Calculated properties

crystal & space group & system & method & result \\
\hline
HfZr$_2$VTe$_8$ & P2/m & - & rVV10 & density of states within about 0.4 eV of the Fermi level 0.478 states/eV per atom; spin polarisation near the Fermi level 43.59 %; largest spin moment on one atom 1.692 μB \\
AgAu$_5$Cu & Imm2 & - & r²SCAN & density of states within about 0.4 eV of the Fermi level 0.261 states/eV per atom \\
TiMo$_3$Se$_7$Te & P1 & - & vdW-DF-cx & density of states within about 0.4 eV of the Fermi level 0.401 states/eV per atom \\
LaIr$_2$PdAl$_4$ & R$\bar{3}$m & gallium at the aluminum position (GaAl) (13-fold site), 1 in 16 & r²SCAN+rVV10+SOC & density of states within about 0.4 eV of the Fermi level 0.379 states/eV per atom \\